Calculated properties

Compound & Space group & Case & Functional & Remark & Result \\
\hline
monoclinic HfO2 & P21/c & S on O's site, site 4e at 0.43 0.17 0.66 & hybrid DFT (HSE06) & further charges may be stable & transition level above valence band (+4/+2) 1.51 eV; transition level below conduction band (+4/+2) 4.21 eV; transition level above valence band (+2/0) 2.05 eV; transition level below conduction band (+2/0) 3.66 eV; transition level above valence band (0/-2) 5.59 eV; transition level below conduction band (0/-2) 0.12 eV \\
rhombohedral MgPdO$_3$ & R3c, #161 & (10-14) face, top layer a half layer of O, then O and Mg and, on the other side, top layer a half layer of O, then O and Pd & DFT (r2SCAN) & - & mean surface energy 1.93 J/m²; mean tensile surface stress averaged over directions 0.9 N/m \\
A-type yttrium(III) oxide & - & Cl incorporated on the O sublattice (Cl$_{\mathrm{O}}$), 1a site at x = 0, y = 0, z = 0, growth conditions giving the lowest defect formation energy & r2SCAN with HSE06 band edges & - & formation energy with Fermi level at valence band top (charge +1) -2.74 eV \\
cubic Ga$_3$AlP$_4$ & P-43m, #215 & P-on-Al antisite (P$_{\mathrm{Al}}$), growth conditions most conducive to defect formation & r2SCAN with HSE06 band edges & - & formation energy with Fermi level in mid gap 1.89 eV \\
SrAuScTe3 & P21/m & Sc vacancy, in the growth that favours it most & r2SCAN+rVV10 with HSE06 band edges & - & formation energy with Fermi level in mid gap 1.23 eV \\
BaTe4O9 & C2/c & interstitial O, in the growth that favours it most & r2SCAN with HSE06 band edges & further charges may be stable & formation energy with Fermi level at valence band top (charge 0) 1.20 eV; formation energy with Fermi level at valence band top (charge -2) 5.43 eV \\
triclinic AgC$_4$NH$_3$I & P-1, #2 & - & r2SCAN+rVV10 & - & exfoliation energy without relaxing the layer 15.4 meV/Å²; layer spacing in the crystal 6.66 Å; shortest contact between layers 3.07 Å \\
Ag2GaAlSe4 & I-4 & (101) surface, ending in Se over Ga and, on the other side, ending in Ag over Se, Ag, Se and Al & r2SCAN+rVV10 & - & mean surface energy 0.49 J/m²; mean tensile surface stress averaged over directions 0.2 N/m \\
Ag2HgSnTe2Se2(010) surface & Fmm2, No. 42 & top layer a half-occupied layer of Ag2Te2, then HgSnSe2 & r2SCAN+rVV10 & - & tensile surface stress averaged over directions 0.2 N/m \\
rhombohedral Ba$_3$In(BO$_3$)$_3$ & R-3, #148 & (11-20) face, top layer a half layer of Ba$_2$O$_2$, then Ba & DFT (r2SCAN) & - & outer atoms move out from slab middle (O) -0.04 Å; outer atoms move out from slab middle (Ba) -0.15 Å \\
rhombohedral C$_{18}$H$_6$Ca$_3$O$_{12}$ & R-3, #148 & (01-15) face, top layer O (out of CO$_3$), then CO$_2$ (out of CO$_3$), H and HC$_3$O, from the bulk band edges & r2SCAN+rVV10 & - & electron affinity 3.67 eV \\
chalcopyrite-type zinc tin antimonide & - & Sb-on-Sn antisite (Sb$_{\mathrm{Sn}}$) & hybrid DFT (HSE06) & - & transition level above valence band (+1/0) 0.57 eV; transition level below conduction band (+1/0) 0.00 eV \\
monoclinic Ba$_2$LaTaO$_6$ & P2$_1$/c, #14 & (010) face, top layer O, then O and Ba$_2$LaTaO$_2$ & DFT (r2SCAN) & - & outer atoms move out from slab middle (O) -0.53 Å \\
orthorhombic BaLa$_2$Te$_4$ & Pnma, #62 & - & r2SCAN+rVV10 & - & theoretical band gap 1.15 eV \\
tetragonal Nb$_4$Co$_4$Si$_7$ & I4/mmm, #139 & (100) face, top layer 2 Si, then Si & DFT (r2SCAN) & - & surface energy 2.29 J/m² \\
SrZn2Sb2 & P-3m1 & interstitial Zn & r2SCAN+rVV10 with HSE06 band edges & further charges may be stable & unpaired electrons (charge +1) 1; unpaired electrons (charge 0) 0.00 \\